tetragonal Fe2PdPt (space group P4/mmm)
functional: r2SCAN
calculated density: 12.42 g/cm3
energy above the lowest-energy combination of other phases: 12 meV per atom
cohesive energy: 5.01 eV/atom
total DOS at the Fermi energy: 0.62 per eV per atom

trigonal ZnAl2SnO5 (space group P-3)
functional: r²SCAN+rVV10
calculated density: 5.08 g/cm3
energy above the lowest-energy combination of other phases: 100 meV per atom
cohesive energy: 5.51 eV/atom

BaNi2TiO6 (space group C2/m)
functional: r²SCAN+U
calculated density: 5.89 g/cm3
energy above the lowest-energy combination of other phases: 40 meV per atom
total DOS at the Fermi energy: 0.12 per eV per atom

rhombohedral SrBiCoSbO6 (space group R3)
functional: r²SCAN+U
calculated density: 7.31 g/cm3
energy above the lowest-energy combination of other phases: 20 meV per atom

rhombohedral Zr3O (space group R-3c)
functional: r2SCAN
calculated density: 6.68 g/cm3
energy above the lowest-energy combination of other phases: -13 meV per atom
cohesive energy: 6.50 eV/atom
total DOS at the Fermi energy: 0.34 per eV per atom

orthorhombic PtTiF4 (space group Pmma)
functional: r²SCAN+U
calculated density: 5.29 g/cm3
energy above the lowest-energy combination of other phases: 417 meV per atom
total DOS at the Fermi energy: 0.28 per eV per atom

tetragonal Ti4NiSi (space group P4/mcc)
functional: r2SCAN
calculated density: 5.05 g/cm3
energy above the lowest-energy combination of other phases: 32 meV per atom
cohesive energy: 5.14 eV/atom
total DOS at the Fermi energy: 0.80 per eV per atom

triclinic BaCu3PSe5 (space group P1)
functional: r2SCAN
calculated density: 5.22 g/cm3
energy above the lowest-energy combination of other phases: 60 meV per atom
cohesive energy: 3.62 eV/atom
total DOS at the Fermi energy: 0.25 per eV per atom

orthorhombic Mn2WO5 (space group Pbca)
functional: r²SCAN+U
calculated density: 5.95 g/cm3
energy above the lowest-energy combination of other phases: 18 meV per atom

monoclinic Sc5MgSi (space group Cm)
functional: r2SCAN
calculated density: 2.90 g/cm3
energy above the lowest-energy combination of other phases: 134 meV per atom
cohesive energy: 3.97 eV/atom
total DOS at the Fermi energy: 0.79 per eV per atom

triclinic Ag3InGeO5 (space group P-1)
functional: r2SCAN
calculated density: 6.94 g/cm3
energy above the lowest-energy combination of other phases: 16 meV per atom
cohesive energy: 3.99 eV/atom

NaPb3PmO5 (space group P21/m)
functional: r2SCAN
calculated density: 6.77 g/cm3
energy above the lowest-energy combination of other phases: 50 meV per atom

orthorhombic Cr4CH2 (space group Pbam), non-spin-polarized
functional: r2SCAN
calculated density: 6.69 g/cm3
cohesive energy: 3.65 eV/atom
total DOS at the Fermi energy: 0.551 per eV per atom

orthorhombic BaZn3O4 (space group C2221)
functional: r2SCAN
calculated density: 5.27 g/cm3
energy above the lowest-energy combination of other phases: 71 meV per atom
cohesive energy: 4.11 eV/atom

orthorhombic TiTa2O6(O2) (space group F222)
functional: r2SCAN
calculated density: 6.74 g/cm3
energy above the lowest-energy combination of other phases: 169 meV per atom
cohesive energy: 6.65 eV/atom

monoclinic MgTa2O5 (space group C2)
functional: r2SCAN
calculated density: 8.61 g/cm3
energy above the lowest-energy combination of other phases: 14 meV per atom
cohesive energy: 6.94 eV/atom